Computed values

monoclinic hafnium(IV) oxide, nearest-neighbor V_O–F_O pair, in the most stable geometry along its diffusion pathway; HSE (remark: a rival form or path lies close; not checked against measurements); V_rel (q = +1, E_F = VBM): -1.2 Å³; relaxation volume for q = +1, E_F at the CBM: -1.1 Å³
4H-carborundum, nearest-neighbor H_i–B_Si pair, lowest-energy structure taken separately for each charge; HSE (remark: not checked against measurements); V_rel (q = -1, E_F = VBM): -0.5 Å³; relaxation volume for q = -1, E_F at the CBM: -0.8 Å³; strain derivative of the defect formation energy, dE_f/dε, for biaxial tension in the (001) plane, q = -1, E_F at the VBM: 209 meV/%; strain sensitivity of the charged-state formation energy at the VBM, q = -1, uniaxial tensile stress along [100], signed per unit tensile strain: 83 meV/%
theta-CuAl2 (I4/mcm), Co on Al's site; r²SCAN (remark: not checked against measurements); relaxation volume: -6.0 Å³; local magnetic moment on the solute atom: 1.6 μB; defect-induced magnetic moment change ΔM: 1.6 μB; slope of the defect formation energy versus biaxial strain in the (001) plane (tensile positive): -12 meV/%; dE_f/dε (uniaxial stress ∥ [100], tensile ε > 0): -4 meV/%
monoclinic indium gallium zinc oxide (No. 10), nearest-neighbor N_O–Al_Zn pair, ordered cations, ground-state configuration in each charge state; DD-r²SCAN (remark: not checked against measurements); defect relaxation volume for q = 0: -3.9 Å³; dE_f/dε for biaxial strain in the (001) plane, tension positive, q = 0: 78 meV/%; strain derivative of the defect formation energy under uniaxial tension along [100], charge state 0: 28 meV/%
wurtzite AlN (P63mc), interstitial Zn, in the lowest form on its migration path; HSE (remark: a rival form or path lies close; not checked against measurements); V_rel (q = +2, E_F = VBM): 11.7 Å³; relaxation volume for q = +2, E_F at the CBM: 25.7 Å³
cubic aluminium (No. 225), Mo_Al at the (111) intrinsic stacking fault; r²SCAN (VASP); relaxation volume Ω_rel in the bulk-like region distant from the fault: -2.5 Å³
alpha-Al2O3 (R-3c), Cl on O's site, in its lowest form at each charge; HSE (remark: not checked against measurements); V_rel (q = +1, E_F = VBM): 11.5 Å³; relaxation volume for q = +1, E_F at the CBM: 19.7 Å³; strain derivative of the defect formation energy, dE_f/dε, for biaxial tension in the (001) plane, q = +1, E_F at the VBM: -197 meV/%; strain derivative of the defect formation energy for uniaxial stress along [100] (tensile strain positive), charge state +1, E_F at the VBM, minimum over defect orientations: -86 meV/%; formation energy change per unit tensile strain under [100] uniaxial stress, highest value over orientations, q = +1, E_F at the valence band maximum: -61 meV/%
elemental silicon, Os_i, lowest-energy structure taken separately for each charge; r²SCAN; V_rel (q = -1, E_F = VBM): -1.7 Å³; relaxation volume for q = -1, E_F at the CBM: 1.1 Å³; lower bound over defect orientations of the formation energy change per unit tensile biaxial strain in the (001) plane, charge -1, Fermi level at VBM: 13 meV/%; maximum dE_f/dε over defect orientations for biaxial tensile strain in the (001) plane, q = -1, E_F at the VBM: 13 meV/%; strain derivative of the defect formation energy for uniaxial stress along [110] (tensile strain positive), charge state -1, E_F at the VBM, minimum over defect orientations: 6 meV/%; formation energy change per unit tensile strain under [110] uniaxial stress, highest value over orientations, q = -1, E_F at the valence band maximum: 6 meV/%